According to HSE06, an interstitial rhodium atom (Rhᵢ) in silicon-I (most stable configuration of each charge state) (remark: a charge isn't stable at this strain) has a charge transition level ε(+1/0) relative to the VBM at -2% biaxial strain in the (001) plane, most favorable defect orientation of -0.026 eV and a charge transition level ε(+1/0) relative to the VBM at +2% biaxial strain in the (001) plane, most favorable defect orientation of -0.032 eV.
According to HSE06, a vacancy on the gallium sublattice (V(Ga)) in 3C-gallium phosphide (most stable configuration of each charge state) (remark: it may have changed its form; not checked against measurements) has a charge transition level ε(-2/-3) relative to the VBM at -2% biaxial strain in the (001) plane, most favorable defect orientation of 1.081 eV.
At the HSE06 level, a vacancy on the silicon sublattice (V(Si)) in zinc-blende Si₀.₅Ge₀.₅ (ordered alloy, lowest-energy configuration for each charge state) (remark: the spin is unsure; it may have changed its form; a charge isn't stable at this strain; not checked against measurements) shows a charge transition level ε(+1/0) relative to the VBM at -2% biaxial strain in the (001) plane, most favorable defect orientation of -0.337 eV.